Calculated properties

Li5SbO5 in C2/m by r2SCAN => bulk over shear modulus 1.43, longitudinal sound speed 7.33 km/s, transverse sound speed 4.41 km/s, mean sound speed 4.88 km/s, Debye temperature 682 K, minimum lattice thermal conductivity 2.0 W/(m K)
titanium dioxide (TiO2) in C2/m by r2SCAN => shear modulus 68.5 GPa, Young's modulus 181 GPa, Poisson ratio 0.32, density 4.03 g/cm³, hydrostatic bulk modulus 158 GPa, universal anisotropy index 3.0 [experiment: TiO2 (P42/mnm): Poisson's ratio = 0.28 (296 K, purity 99.6%, sample density 4.01 g/cm3); TiO2 (phase not stated): Young's modulus = 282 GPa (ceramic, 298 K, extrapolated to zero porosity), density = 4.23 g/cm³ (fully dense), bulk modulus = 214 GPa; TiO2 (rutile, P42/mnm): shear modulus = 113.1 GPa]
Sc(OH)Br2·5H2O in P-1 by HSE06 => theoretical band gap 5.55 eV
Ag2Cs4SbP in Amm2 by r2SCAN+rVV10 shifted to the HSE06 gap => refractive index at long wavelengths 2.57, electronic permittivity 6.59, refractive index at 589 nm 3.20, birefringence at long wavelengths 0.327, birefringence at 589 nm 0.869, onset of direct absorption at 1 per μm 1.90 eV
iron cobalt aluminum silicide FeCoAlSi in F-43m by r2SCAN => mean Bader basin volume (Fe) 13.4 Å³, mean Bader basin volume (Co) 13.6 Å³, mean Bader basin volume (Al) 4.0 Å³, mean Bader basin volume (Si) 11.7 Å³
lithium magnesium rhodium oxide Li2MgRhO4 in P2/m by r2SCAN => wavelength (dip in reflectance) 570 nm, reflectance (dip in reflectance) 12 %
intermetallic NiCuAu in Cmcm by r2SCAN => mean Bader basin volume (Ni) 11.0 Å³, mean Bader basin volume (Cu) 10.9 Å³, mean Bader basin volume (Au) 17.6 Å³
C4H4CoN2O10V4 in P21/m by r2SCAN+rVV10 => hole mass (along a) 2.8 m_e, hole mass (along b) 3.9 m_e, hole mass (normal to the ab plane) 15 m_e
intermetallic Y2Rh2Al in C2/c by r2SCAN => bulk modulus 108 GPa
Rh2SrSiAs in I4mm by r2SCAN (remark: metallic, and in good metals electrons carry most of the heat) => electronic thermal conductivity by Wiedemann Franz at 300 K 15 W/(m K), bulk over shear modulus 1.44, longitudinal sound speed 4.65 km/s, transverse sound speed 2.79 km/s, mean sound speed 3.09 km/s, Debye temperature 348 K, minimum lattice thermal conductivity 0.81 W/(m K)
Ti2PS2 in R-3m by r2SCAN+rVV10 => mean interband ε2 from 800 to 2500 nm 18
thallium strontium yttrium bromide TlSr2YBr8 in P2/m by r2SCAN+rVV10 => electron density of states mass 13 m_e, effective density of conduction states at 300 K 1.2e+21 per cm³, distance to the next conduction band 0.00 eV, hole mass 0.99 m_e, hole density of states mass 1.4 m_e, effective density of valence states at 300 K 4e+19 per cm³
Ni2Te3 in R-3m by r2SCAN+rVV10 => absorption of a small sphere in water (400 to 700 nm) 23 μm²/μm³, absorption of a small sphere in water (700 to 1350 nm) 4.0 μm²/μm³
HgHF3 in P21/c by r2SCAN shifted to the HSE06 gap => refractive index at long wavelengths 1.62, electronic permittivity 2.64, refractive index at 589 nm 1.65, birefringence at long wavelengths 0.125, birefringence at 589 nm 0.135, Abbe number 37
BaLaAuO3 in Cmcm by r2SCAN => nearest neighbours (Au–O) 2.00 Å, nearest neighbours (La–O) 2.41 Å, nearest neighbours (Ba–O) 2.55 Å
Co2P3O10 in P21/m by r2SCAN+U => energy above hull 27 meV/atom, density 3.59 g/cm³